First-principles data

oxygen on a monolayer of Pd on Pt(111), after 3 L of O2 at 350 K was studied in the mean of r2SCAN and BEEF-vdW (remark: a saddle wasn't confirmed), where its differential adsorption energy of atomic oxygen at the coverage reached equals -1.26 eV and its average E_ads of O equals -1.25 eV. oxygen adsorbed on a single atomic layer of titanium over platinum on palladium (111) subjected to +3% strain was studied in RPA (VASP, free layers: 2, layers: 4), where its adsorption energy E_ads of O at 1/4 monolayer equals -6.49 eV. Within HSE06 + SOC, the Ge-site Ga impurity in the amorphous overlayer of Ti0.33(Si,Ge)0.67/Si0.5Ge0.5 contact sample #3 (site #6, neighbors Ti ×3, Ge ×1, Si ×2) is found to have an E_seg relative to the bulk of -0.86 eV and an electron injection barrier shift of 0.087 eV. Within r2SCAN (our DFT code, on VASP's structure), substitutional As on Si site 4 of plane 3, with 4 Si nearest neighbors, in sample 15 of an amorphous Ti0.50Si0.50 contact to Si is found to have an E_seg relative to the bulk of -0.47 eV and an electron injection barrier shift of -0.480 eV. Within BEEF-vdW (Quantum ESPRESSO, free layers: 2, k points: 12, layers: 4), a +2% strained Ni/Ni/Cu(111) slab with adsorbed O atoms is found to have an adsorption energy E_ads of O at 1/4 monolayer of -2.46 eV. Within r2SCAN meta-GGA, wide sample 6 of an amorphous Ti0.50(Si,Ge)0.50 contact to Si0.5Ge0.5 with Se-for-Si substitution at film site 1 (coordination: 3 Ge, 1 Si) is found to have a dopant-induced volume change of 10.3 Å³, a residual energy (dopant removed) of 0.00031 eV and a magnitude of the residual volume change after removing the dopant of 0.33 Å³. Within r2SCAN (VASP, relaxed, k points: 4, spin orbit: False), substitutional Ga on Si site 4 of plane 3, with 4 Si nearest neighbors, in sample 2 of an amorphous Ti0.33Si0.67 contact to Si is found to have an E_seg relative to the bulk of -0.61 eV, an electron injection barrier shift of 0.460 eV and a dopant-induced volume change of -1.28 Å³. a Σ9(221) grain boundary in Cu with S at interstitial site 3 was studied in r2SCAN meta-GGA, where its excess volume equals 1.01 Å and its specific resistance equals 0.778 fΩ m².